Computed values

LAK on r²SCAN geometries gives an O atom (bonded to 1 In, 1 Ga and 1 Zn; 3.48 Å from the defect) at interstitial H (charge -1; as a hydroxyl; nearest metals Ga at 2.5 Å, Ga at 2.7 Å, In at 2.7 Å, Ga at 3.3 Å and Zn at 3.3 Å) in low-density amorphous InGaZnO4 (5.24 g/cm³) (remark: such values missed their lab check; a learned potential made the glass; metals trap two of the electrons, and in HSE06 such forms are almost never as stable as charge +1; includes a lasting rearrangement of the glass) a quadrupole coupling C_Q of ¹⁷O of 4.93 MHz. HSE06 on r²SCAN geometries gives an O atom (bonded to 3 In and 1 Ga at 1.85 to 2.28 Å) in a-InGaO (In:Ga = 1:1) (pristine structure from quench run 4) (remark: such values missed their lab check; a learned potential made the glass) a quadrupole coupling C_Q of ¹⁷O of -2.09 MHz.